Formula; Symmetry; System; Functional; Result; observed
Mg₄CdS₂Se₃; #44; -; PBEsol; electron effective mass m* 0.19 m_0; -
WV₂; #139; -; PBEsol; "density of electronic states g(E) within roughly 0.2 eV on either side of the Fermi level 1.140 states/eV per atom; mean Fermi velocity ⟨vF⟩ 4.313 10⁵ m/s; intraband plasma frequency ωp (isotropic average) 7.291 eV; Drude plasma frequency for light polarized in the basal plane 7.583 eV; ωp ∥ c 6.668 eV; bulk resistivity × MFP, directional mean 4.902 10⁻¹⁶ Ω m²"; -
iron(II) sulfide; #129; [100] axis strained uniaxially by -2%; HSE06+D3(BJ); theoretical energy band gap 0.00 eV; unstrained FeS (phase not stated): band gap = 0.1 eV
Al₂Ga₂N₃P; #35; +1% (001) biaxial strain; MS0; "strain energy 1.948 meV/atom; avg. in-plane stress (+ = tension) 2.522 GPa"; -